Calculated properties

According to r²SCAN+rVV10, the reaction In(CH3)2* → InCH3* + CH3* (decomposition of an adsorbed fragment; the group's CH3 moves to a surface Ge atom that is bonded to its site, and its In atom bonds to a surface Ge atom that is two bonds from its site) at neighbouring atoms of two dimers in one row (Ge-In(CH3)2 and Ge-CH3) on otherwise clean Ge(001)-2×1 (2.56 nm² cell) (remark: the surface rearranged as it relaxed) has a d(C–Ge) at the TS (bond formed) of 2.51 angstrom, a d(In–Ge) at the TS (bond formed) of 2.93 angstrom, a transition-state interatomic distance of the In–C bond broken in the reaction of 2.43 angstrom and a lower bound on the imaginary frequency of the transition state of 421 cm⁻¹.